PBE gives a neutral missing sulfur atom (site 1 of 5) in a sheet of S5 Sc4 Se1 (30 atoms per supercell) (remark: doubtful) an EA of 5.07 eV. revPBE gives a (110)-oriented Pt1 Y1 Zn1 surface in I4mm, #107 (thickness t = 5.0 Å) a WF of 2.44 eV.